Computed values

We ran r2SCAN+rVV10 on ThSnBr$_6$ (P$\bar{6}$) and found that its calculated E$_g$^dir is 2.77 eV. We ran hybrid DFT (HSE06) on Li$_2$ZnSnO$_4$ (I$\bar{4}$) and found that its calculated E$_g$^dir is 3.64 eV. We ran HSE06+D3 on zinc-blende AlAs (F-43m) and found that its calculated E$_g$^dir is 3.16 eV, its calculated density is 3.82 g/cm^3 and its energy relative to competing phases is -547 meV per atom. In experiments on AlAs (F-43m), the smallest direct gap is 2.9 eV (300 K) and the density is 3.76 g/cm³ (zincblende). We ran hybrid DFT (HSE06) on calcite-type AlBO3 (R-3c) and found that its calculated E$_g$^dir is 8.06 eV.